Computed values

Calculations on a surface W atom (bonded to 10 W, and to S of the adsorbate; level with the adsorbate-free surface's top heavy atom) beside reacted MeSO3H (split into CH3O2S (on W) and OH (on W)) on bare W(110) slab (coverage = 0.88/nm2) with RPBE ΔSCF on r²SCAN+rVV10 geometries (remark: its lab check passed, but had no case like this; other products may be lower) yield a binding energy of the W 4f7/2 photoemission line (zero at the Fermi level, calibrated using one measured line) of 30.93 eV and a binding energy offset of the tungsten 4f7/2 photoemission peak from the substrate's own peak of -0.46 eV. With DD-RSH-CAM, we obtain for a Na substitutional on Ta in B-tantalum pentoxide [C2/c] (remark: this charge state isn't settled) a shortest Na–O bond length, q = +4 of 2.15 Å, an off-center displacement of Na (charge state +4) of 0.82 Å, a shortest Na–O bond length, q = +2 of 2.05 Å, an off-center displacement of Na (charge state +2) of 0.37 Å, a shortest Na–O bond length, q = 0 of 2.14 Å and an off-center displacement of Na (charge state 0) of 0.14 Å. Calculations on the reaction N-H* + AlMe3 → N-AlMe2* + CH4 (first ligand exchange) on β-Si3N4(0001) with 6.0 NH2 and 6.0 NH per nm² (1.50 nm² cell) with ωB97M-V//r²SCAN+rVV10 with a CCSD(T) cluster correction (remark: r2SCAN+rVV10 missed its lab check on barriers) yield a ΔE‡ (from the adsorbed state) of 1.37 eV, a TS energy vs. separated reactants of -0.13 eV and a reverse reaction barrier relative to the adsorbed product state of 1.42 eV. With r²SCAN, we obtain for the polar Pca2₁ phase of ZrO₂ with 12.5 cat.% Al and F on 6.25% of anion sites (zero stress, one Zr₂₈Al₄O₆₀F₄ SQS supercell, coherent switching path through the t-phase) (remark: not checked against measurements; the polar phase is strongly distorted; a more distorted form of the stress-free polar phase is lower) a polarization switching barrier of 33.7 meV per formula unit, an energy of the polarization-reversed state with respect to the starting state, for a fixed dopant arrangement of 28.3 meV per formula unit and a spontaneous polarization P_s (half the switched charge along c) of 24.0 μC/cm2. Calculations on tetragonal niobium tetratelluride [P4/mcc] (after r2SCAN structural relaxation) with r²SCAN (remark: without dispersion, so weakly bound layers or chains may lie too far apart) yield an areal ballistic conductance for transport normal to the (001) plane of 0.251 ×10¹⁵ S/m², an areal ballistic conductance for transport normal to the (100) plane of 0.115 ×10¹⁵ S/m², an areal ballistic conductance for transport normal to the (110) plane of 0.116 ×10¹⁵ S/m², an areal ballistic conductance for transport normal to the (101) plane of 0.204 ×10¹⁵ S/m² and an areal ballistic conductance for transport normal to the (111) plane of 0.179 ×10¹⁵ S/m². Calculations on 4-atom In nucleus on a substrate-free MoS₂ monolayer with one S vacancy for every 16 top S sites (lowest-energy geometry found, no chemical reaction with the support) with r²SCAN+rVV10 (remark: this method missed its lab check; the flat form isn't level) yield a mean adsorption energy per atom relative to free atoms (positive = exothermic) of 2.36 eV. Calculations on single potassium adatom on suspended monolayer MoSe₂ (1H polytype) without defects with rev-vdW-DF2 on r²SCAN+rVV10 geometries (remark: not checked against measurements) yield a ΔE‡ for passage through the sheet, relative to the landing site of 7.69 eV. Calculations on layered hexagonal (held flat) AlN with Be on 4.17% of the cation sites and O on 4.17% of the anion sites (stress-free, one quasi-random Al46Be2N46O2 cell) with r²SCAN+rVV10 yield an ECN(Al) of 4.7, an average bond length l_av of Al of 1.940 Å, an ECN(Be) of 3.0, an average bond length l_av of Be of 1.792 Å, an ECN(N) of 4.7 and an average bond length l_av of N of 1.935 Å. Calculations on the reactant complex of the gas-phase silylation Cu(iPr-amd) + Si2H6 → Cu(SiH3) + SiH3N(C(CH3)(NCH(CH3)2))(CH(CH3)2) (singlet; iPr-amd: N,N'-diisopropylacetamidinate) with ωB97X-D3(BJ) yield a scissile Cu–N bond distance of 2.00 Å, a Mayer bond order of the reaction's scissile Cu–N bond of 1.04, a Si–Si distance (breaking bond) of 2.62 Å, a Mayer BO for the Si-Si bond that undergoes cleavage of 0.44, a Cu–Si separation for the bond created by the reaction of 2.27 Å and a Mayer bond index of the Cu-Si bond that the reaction creates of 0.65. Calculations on SiO(OH)₂ → SiO(OH) + OH (gas phase) with ωB97M-V//ωB97X-D3(BJ) (remark: not checked against measurements) yield a D_0 of 5.40 eV. Calculations on Mg-Ta co-doped wurtzite AlN with 25% Mg and 12.5% Ta on the cation sites ((0001)-oriented film at -3% biaxial strain, single Al₃₀Mg₁₂Ta₆N₄₈ special quasirandom structure) with r²SCAN+rVV10 yield a (Z*_11 + Z*_22)/2 of N, mean, with axis 3 along c of -2.57 e and a mean c-axis Born effective charge of N of -2.73 e. Calculations on the reaction P2* → 2 P* on Ru/Si-terminated CsCl-type RuSi(110) with harmonic transition-state theory on r²SCAN+rVV10//rev-vdW-DF2 (remark: the same calculation in rev-vdW-DF2 missed its lab check on barriers) yield a log10 of the rate constant of the forward reaction in s⁻¹ at 200 °C of 7.1, a log10 of the rate constant of the forward reaction in s⁻¹ at 300 °C of 8.0, a log10 of the rate constant of the forward reaction in s⁻¹ at 400 °C of 8.7 and a base-10 logarithm of the per-site reverse rate constant in s⁻¹ at 300 °C and unit coverages of 8.9. With r²SCAN ΔSCF on HSE06+D3(BJ) geometries, we obtain for an O atom (bonded to 1 S at 1.53 Å and 1 Al at 1.87 Å with an angle of 149°; 0.0 Å from the defect's centre; 0.2 Å into the amorphous Al2O3 from the interface) at an O dangling bond (backed by one Al) (charge +1; 0.2 Å into the amorphous Al2O3 from the interface) in a stack of a-Al₂O₃ on monolayer MoS₂ (remark: atoms' shifts narrowly missed their lab check; one small model of the interface; atoms move off their sites) an O 1s CLS vs. the same atom with the defect absent of 0.86 eV. With transition-state theory on HSE06-D3(BJ)//r²SCAN+rVV10 with a ωB97M-V cluster correction, we obtain for the etch step (*O)3Si(CH3) + HF(g) + NH3(g) → (*O)2SiF(CH3) + *OH + NH3(g) (HF breaking the Si-O back bond, with NH3 as the proton's relay) on amorphous SiO2 with 4.1 Si-CH3 per nm² (at the Si that starts bonded to O at 1.61, O at 1.64, O at 1.66 and C at 1.84 Å, whose 1.66 Å bond breaks, 1.45 nm² cell) (remark: r2SCAN+rVV10 missed its lab check on barriers; may include the release of crowding strain; one patch of a glass that a learned potential made; one site of one small amorphous model) a decadic logarithm of the barrier-crossing rate constant in s⁻¹ from the adsorbed state at 25 °C of 3.9, a decadic logarithm of the barrier-crossing rate constant in s⁻¹ from the adsorbed state at 250 °C of 7.2 and a decadic logarithm of the barrier-crossing rate constant in s⁻¹ from the adsorbed state at 600 °C of 8.9. Calculations on the gas-phase dissociative electron attachment e⁻ + TaCl4(NMe2) → TaCl4⁻ + NMe2 with PBE0-D3(BJ)//ωB97X-D3(BJ) (remark: not checked against measurements; a ground state's spin is unsure) yield a 0 K thermochemical threshold energy of 1.37 eV. With HSE, we obtain for Gd-doped wurtzite AlN with Gd on 25% of cation sites (cell and ions relaxed to zero stress, one Al₃₆Gd₁₂N₄₈ SQS cell, single ferroelectric domain) (remark: not checked against measurements) a 33 component of the piezoelectric stress tensor e of 1.71 C/m2, a 31 component of the piezoelectric stress tensor e of -0.72 C/m2, a 15 component of the piezoelectric stress tensor e of -0.43 C/m2 and an e31,f of -1.45 C/m2. Calculations on a Ti substitutional on Hf in monoclinic hafnium oxide (charge -1, spin 1/2, about C1 symmetry, nucleus: O with 1 Ti at 2.03 Å and 2 Hf at 2.03 to 2.09 Å, 2.03 Å from the atom with the most spin) with r²SCAN on HSE06 geometries yield a quadrupolar coupling constant χ of oxygen-17 of -1.02 MHz and a spin density integrated over the atom's Voronoi cell of 0.013 electrons. Calculations on the Σ7 (321)[-111] symmetric tilt grain boundary in fluorite NiSi2 with RPBE (remark: not checked against measurements) yield a σ_GB (grain boundary energy) of 0.845 J m⁻². With ωB97X-D3(BJ), we obtain for gaseous Al(Me-amd) (name: (N,N'-dimethylacetamidinato)aluminium) a charge on the Al atom from Hirshfeld population analysis (HPA) of 0.10 e and a Hirshfeld charge on the N,N'-dimethylacetamidinato ligand of -0.10 e. Calculations on the reaction EtSH → SEt* + H* (by S-H scission; EtSH = ethanethiol) on amorphous Al₂O₃ film surface with an areal OH density of 7.2/nm² (1.11 nm² surface unit cell) with r²SCAN+rVV10 (remark: this method missed its lab check on barriers; one patch of a glass that a learned potential made; the slab has a lower form) yield a barrier height measured from the adsorbed state of 0.65 eV and an apparent activation energy relative to the separated reactants of -0.20 eV. With HSE, we obtain for Pr-doped monoclinic HfO₂ (P21/c) with Pr on 6.25% of cation sites and charge-compensating vacancies on 1.56% of O sites (fully relaxed Hf₃₀Pr₂O₆₃ supercell, one special quasi-random structure) (remark: not checked against measurements; 4f levels left out) a calculated E_g (counting any defect levels) of 5.11 eV. With r²SCAN with HSE06 band edges, we obtain for Co on In's site in wurtzite InN [P63mc] (with the pure elements as reservoirs) (remark: an unsure finite-size correction; not checked against measurements) a formation energy ΔE_f with the Fermi level at the center of the bandgap of 1.37 eV and a q minimizing the formation energy E_f(q) at E_F = E_g/2 above the VBM of 1 e. Calculations on an O atom (bonded to 1 In and 3 Zn; 3.69 Å from the defect) at an O vacancy (charge +2; the missing O was bonded to 4 In; nearest metals In at 1.8 Å, In at 2.2 Å, In at 2.2 Å, In at 2.8 Å and In at 3.6 Å) in amorphous In-Ga-Zn oxide (In:Ga:Zn = 5:1:6) with r²SCAN (remark: not checked against measurements; a learned potential made the glass; includes a lasting rearrangement of the glass; without the cell's charged background, about 0.2 eV higher per unit of positive charge; with the core hole its sign may differ) yield an initial-state oxygen 1s core-electron binding energy minus its mean value in the film without defects of 0.51 eV and an O 1s BE shift (initial state only, same atom, defective minus pristine) of 0.24 eV. With HSE, we obtain for V_O in a monoclinic-HfO₂(001) stack between Ti₃AlC(001) electrodes (site coordinated to 2 Hf and 1 Ti, 2.0 Å from the electrode's surface plane at interface 1, 7.5×10¹³ cm⁻²) (remark: one site in one model; includes a false magnetism of the electrode) a number of electrons donated to the metal gate by the defect, Bader partitioning of 0.22. Calculations on the sublimation Y2(C2H12B2N)6(s) → Y2(C2H12B2N)6(g) (C2H12B2N has SMILES [BH3-][N+]([BH3-])(C)C) (molecular crystal, space group Pna21, 4 formula units per primitive cell) with rev-vdW-DF2 (remark: this method missed its lab check on differences between like compounds; this functional's sublimation energies depend on the pseudopotentials) yield a static-lattice sublimation energy of 210.0 kJ mol⁻¹, a ΔH_sub(298 K) estimated as ΔE_static − 2RT of 205.0 kJ mol⁻¹, a negative of the intermolecular contribution to the lattice energy (−U_inter) of 216.3 kJ mol⁻¹ and a conformational energy change from the in-crystal to the relaxed gas-phase geometry of -6.3 kJ mol⁻¹. With r²SCAN, we obtain for an O atom (bonded to 1 In, 1 Ga and 1 Zn; 3.47 Å from the defect) at interstitial H (charge -1; as a hydroxyl; nearest metals Zn at 2.4 Å, Zn at 2.6 Å, In at 2.8 Å, In at 2.8 Å and In at 2.9 Å) in InGaZnO₄ in the amorphous state (remark: not checked against measurements; a learned potential made the glass; it may ionize in a larger cell; metals trap two of the electrons, and in HSE06 such forms are almost never as stable as charge +1; without the cell's charged background, about 0.2 eV higher per unit of positive charge; with the core hole its sign may differ) an initial-state oxygen 1s core-electron binding energy minus its mean value in the film without defects of -0.32 eV and an O 1s BE shift (initial state only, same atom, defective minus pristine) of 0.02 eV. With r²SCAN-D4//ωB97X-D3(BJ), we obtain for SiH₃(NH₂) → SiH₃ + NH₂ (gas phase) (remark: not checked against measurements) a D_0 of 4.05 eV. With binary-encounter-Bethe (BEB) theory on Hartree-Fock orbitals with an ωB97M-V threshold, we obtain for gaseous Mo(PhEt)(CO)2 (name: dicarbonyl(ethylbenzene)molybdenum) (remark: not checked against measurements; Hartree-Fock's electronic state may differ from DFT's) a total electron-impact ionization cross section at 50 eV of 26.9 Å², a total electron-impact ionization cross section at 70 eV of 28.7 Å², a total electron-impact ionization cross section at 100 eV of 28.2 Å², a total electron-impact ionization cross section at 200 eV of 22.7 Å², a total electron-impact ionization cross section at 500 eV of 13.5 Å² and a total electron-impact ionization cross section at 1000 eV of 8.24 Å². Calculations on the gas-phase abstraction SiH4 + H → SiH3 + H2 with PBE0-D3(BJ)//ωB97X-D3(BJ) yield a ΔH_rxn at 298 K of -49.0 kJ mol⁻¹. With harmonic transition-state theory on optB88-vdW//rev-vdW-DF2, we obtain for the reaction CH3C(C)N* → CH3CC* + N* on Co(0001) (remark: the same calculation in rev-vdW-DF2 missed its lab check on barriers) a log10 of the rate constant of the forward reaction in s⁻¹ at 200 °C of 4.4, a log10 of the rate constant of the forward reaction in s⁻¹ at 300 °C of 6.0, a log10 of the rate constant of the forward reaction in s⁻¹ at 400 °C of 7.1 and a base-10 logarithm of the per-site reverse rate constant in s⁻¹ at 300 °C and unit coverages of 3.0. With PBEsol ΔSCF on r²SCAN+rVV10 geometries, we obtain for a surface Ru atom (bonded to 9 Ru, and to C of the adsorbate; 1.1 Å below the adsorbate-free surface's top heavy atom) beside reacted GaEt3 (split into C4H10Ga (on Ru) and C2H5 (on Ru)) on Ru(0001) with a quarter monolayer of atomic oxygen adsorbed at hcp hollows in a (2×2) arrangement (coverage = 0.99/nm2) (remark: its lab check passed, but had no case like this; other products may be lower) a binding energy of the Ru 3d5/2 photoemission line (zero at the Fermi level, calibrated using one measured line) of 279.61 eV and a binding energy offset of the ruthenium 3d5/2 photoemission peak from the substrate's own peak of -0.39 eV. With r²SCAN, we obtain for Al substituting for Ru at the metastable form of the coincidence interface of RuAl(110) with O-terminated α-quartz SiO2(0001) (substituting on the most compressed Ru site, one antisite atom per 1.26 nm², matched at 10:6 surface cells, rotated by 0°, SiO2 strained by 1.1% and -1%) (remark: not checked against measurements; an idealized interface, with no sites tried inside the SiO2; the partner has distorted; the clean interface may be only metastable; may not be fully relaxed; the host has moments that may be an artifact; the interface was relaxed in a higher electronic state) an E_seg relative to a substitutional site in bulk RuAl (negative if bound) of 0.16 eV.